Computed values

| Crystal | System | Method | Remark | ⁷¹Ga QCC (C_Q) [MHz] |
|---|---|---|---|---|
| a-GaZnO (Ga:Zn = 5:1) | Ga atom (bonded to 4 O at 1.81 to 1.84 Å), melt-quench model no. 1, without defects | HSE06 on r2SCAN geometries | such values missed their lab check; a learned potential made the glass | -8.4 |